{"formula": "thermal ALD of Ru on Ru(10-15) from Ru(cymene)(chd), then N2H4", "case": "doses: 10 Pa for 2 s then 100 Pa for 10 s, with 5 s purges, chd: 1,3-cyclohexadiene, cymene: p-cymene", "xc": "a mean-field microkinetic model on optB88-vdW//rev-vdW-DF2 (worse than guessing on published processes)", "remark": "this model missed its lab check; every site acts as a step edge in the model; the precursor already loosens a ligand as it lands; the model has no sink for the precursor's carbon, so any that stays limits growth; unlimited, CVD-like growth from an endless supply of gas, with solid C favoured", "net Ru growth per cycle (200 °C) [atoms/nm²]": 43, "net Ru growth per cycle (300 °C) [atoms/nm²]": 1400, "net Ru growth per cycle (400 °C) [atoms/nm²]": 2000}